Simulation summary

Q: What does r2SCAN+rVV10 give for a single Al adatom on bare TaC(100)?
A: The distance to the nearest C atom (at its lowest site) is 1.99 Å, the height above the clean surface's outermost atom (at its lowest site) is 1.89 Å, the Bader charge (at its lowest site) is 0.62 e and the magnitude of its Hirshfeld spin moment (at its lowest site) is 0.00 μB.

Q: What does r2SCAN+rVV10 give for a lone Al adatom on biaxially stretched graphene (3% tensile strain)?
A: The distance to the nearest C atom (at its lowest site) is 2.56 Å, the height above the clean surface's outermost atom (at its lowest site) is 2.08 Å, the Bader charge (at its lowest site) is 0.83 e and the magnitude of its Hirshfeld spin moment (at its lowest site) is 0.00 μB.